Simulation summary

Conduction-band electrons in BiGaO3 [#54] was studied in HSE06 + SOC, where its absolute Seebeck coefficient S(T = 600 K) at doping level N = 1e+18 cm⁻³ equals -461 μV K⁻¹, its absolute Seebeck coefficient S(T = 600 K) at doping level N = 1e+19 cm⁻³ equals -267 μV K⁻¹ and its absolute Seebeck coefficient S(T = 600 K) at doping level N = 1e+20 cm⁻³ equals -103 μV K⁻¹.
Within HSE06 + SOC, p-type carriers in AgAlMg2S4 [#121] is found to have an absolute Seebeck coefficient S(T = 600 K) at doping level N = 1e+18 cm⁻³ of 780 μV K⁻¹, an absolute Seebeck coefficient S(T = 600 K) at doping level N = 1e+19 cm⁻³ of 582 μV K⁻¹, an absolute Seebeck coefficient S(T = 600 K) at doping level N = 1e+20 cm⁻³ of 384 μV K⁻¹ and an absolute Seebeck coefficient S(T = 600 K) at doping level N = 1e+21 cm⁻³ of 190 μV K⁻¹.
Within r2SCAN + SOC, p-type carriers in hexagonal Li2O2 [#194] is found to have an absolute Seebeck coefficient S(T = 600 K) at doping level N = 1e+18 cm⁻³ of 850 μV K⁻¹, an absolute Seebeck coefficient S(T = 600 K) at doping level N = 1e+19 cm⁻³ of 652 μV K⁻¹, an absolute Seebeck coefficient S(T = 600 K) at doping level N = 1e+20 cm⁻³ of 454 μV K⁻¹ and an absolute Seebeck coefficient S(T = 600 K) at doping level N = 1e+21 cm⁻³ of 257 μV K⁻¹.
P-type carriers in Se2Te [#166] was studied in HSE06 + SOC, where its absolute Seebeck coefficient S(T = 600 K) at doping level N = 1e+18 cm⁻³ equals -21 μV K⁻¹, its absolute Seebeck coefficient S(T = 600 K) at doping level N = 1e+19 cm⁻³ equals 393 μV K⁻¹, its absolute Seebeck coefficient S(T = 600 K) at doping level N = 1e+20 cm⁻³ equals 344 μV K⁻¹ and its absolute Seebeck coefficient S(T = 600 K) at doping level N = 1e+21 cm⁻³ equals 167 μV K⁻¹.